First-principles data

With PBE, we obtain for the (001) surface of HfZrO4 (space group P21/c) (10.7 Å film) an E_vac − E_CBM of 2.94 eV.
Calculations on a two-dimensional (2D) nanosheet of Mo3SeS5 with PW91 (remark: doubtful) yield an E_vac − E_CBM of 4.44 eV.
Calculations on h-MgO(11-20) surface (10.5 Å film) with HSE06@PBE yield an E_vac − E_CBM of 1.93 eV. Experiment gives MgO (rocksalt, Fm-3m) an electron affinity of 0.85 eV (300 K).
Calculations on the neutral Va(Te) defect (next to 1 Bi and 2 Sb) in a sheet of Bi3SbSe2Te4 (20-atom cell) with PBE+D3(BJ) (remark: doubtful) yield an E_vac − E_CBM of 4.76 eV.
Calculations on InGa5P3As3(10-10) surface (space group No. 157) (12.0 Å film) with HSE06@PBE yield an E_vac − E_CBM of 3.66 eV.
With PBEsol, we obtain for PdF2(001) surface (space group No. 205) (5.3 Å film) (remark: doubtful: the cells may differ in a second way, such as a distortion that only some of them made, so their differences needn't come from the stated change) an E_vac − E_CBM of 6.04 eV.
Calculations on a two-dimensional (2D) nanosheet of MoSeTe (space group No. 156) (4 layers) with LDA (remark: doubtful) yield an E_vac − E_CBM of 5.08 eV.
Calculations on the (11-20) surface of wurtzite AlN (space group P63mc) (11.0 Å film) with LAK yield an E_vac − E_CBM of 2.56 eV. Measurements on AlN (wurtzite, P63mc) find an electron affinity of 1.9 eV (298 K).
Calculations on a two-dimensional (2D) nanosheet of PbSnBr6 (space group No. 146) (1 layer) with PBE (remark: doubtful) yield an E_vac − E_CBM of 5.17 eV.
Calculations on the (001) surface of AgReO4 (space group I41/a) (5.7 Å film) with r²SCAN yield an E_vac − E_CBM of 5.09 eV.
With HSE03, we obtain for a two-dimensional (2D) nanosheet of BAs (space group No. 194) (1 layer) an E_vac − E_CBM of 4.06 eV.
Calculations on a two-dimensional (2D) nanosheet of Mg3Br4Cl2 with r2SCAN+D3(BJ) yield an E_vac − E_CBM of 1.78 eV.
With PBE+D3, we obtain for InGaAlSb3(100) surface (space group No. 44) (8.9 Å film) an E_vac − E_CBM of 3.74 eV.
Calculations on NaSbO2(001) surface (space group No. 15) (8.7 Å film) with PBEsol yield an E_vac − E_CBM of 2.92 eV.
Calculations on HgZn2Se3(100) surface (space group No. 44) (6.1 Å film) with PBEsol yield an E_vac − E_CBM of 4.14 eV.
Calculations on the (001) surface of wolframite-type ScNbO4 (space group P2/c) (10.1 Å film) with r²SCAN yield an E_vac − E_CBM of 3.54 eV.